RbLiMoO4 (space group Cc), (11-1) surface by DFT (r2SCAN) (remark: may be polar) -> surface formation energy 0.49 J/m^2